Computed values

r2SCAN run on PtBi3O7 (No. 20) finished: number of 6s electrons per bismuth atom in filled states = 1.8, normalized first moment of the occupied Bi 6s projected density of states about E_F = -8.98 eV, number of 6p electrons per bismuth atom in filled states = 1.3, normalized first moment of the occupied Bi 6p projected density of states about E_F = -4.56 eV, number of 5d electrons per platinum atom in filled states = 7.5, normalized first moment of the occupied Pt 5d projected density of states about E_F = -4.44 eV
r2SCAN+rVV10 run on La4SiAsTe2 (No. 10) finished: electric field gradient V_zz at Si = 0.41 ×10²¹ V/m², η_Q(Si) = 0.07, electric field gradient V_zz at As = 1.24 ×10²¹ V/m², η_Q(As) = 0.68, unsigned quadrupole coupling constant (QCC) of As = 9.32 MHz, highest nuclear quadrupole resonance frequency of arsenic = 5.01 MHz